Computed values

| crystal | space group | functional | result | observed |
|---|---|---|---|---|
| CsCl-type CsI | Pm-3m | B3LYP | Debye temperature 90.9 K | Debye temperature = 127 K |
| CeNi₂Al₃ | #191 | HSE06 | net magnetic moment μ 0.16 μB/atom | - |